Crystal  Space group  System  Method  Volume per atom [Å3/atom]
Au2In3Sn  R3m  +0.5% uniaxial strain along [1-100]  PET-OMAD-S (machine-learned potential)  24
LaYO3  P3m1  at 7.5 GPa  PBEsol  14